Calculated properties

| compound | space group | case | method | energy of nitrogen adsorption with the revised Perdew–Burke–Ernzerhof (RPBE) functional [eV] |
|---|---|---|---|---|
| LaNi2Zn3 | P6/mmm | (10-10) surface | RPBE | -1.09 |